Computed values

Q: What does HSE06+D3 give for In2GaTeSe2 (Cm)?
A: The computed band gap is 1.2 eV.

Task: estimate the HSE06 result for a (010)-oriented film of Au6Ag5Sn (approximately 9 Å in thickness, {11-20}-oriented with respect to the parent hexagonal axes).
Answer: computed band gap 0.0 eV